First-principles data

orthorhombic Ni3Pt2 [Fdd2, orthorhombic] by r²SCAN => E_f -0.02 eV per atom
monoclinic BaCuNpSe3 [P2_1/m, monoclinic] by r2SCAN+rVV10 => Bader partial charge averaged over Ba sites 1.45 e, Bader partial charge averaged over Cu sites 0.30 e, Bader partial charge averaged over Np sites 1.75 e, Bader partial charge averaged over Se sites -1.17 e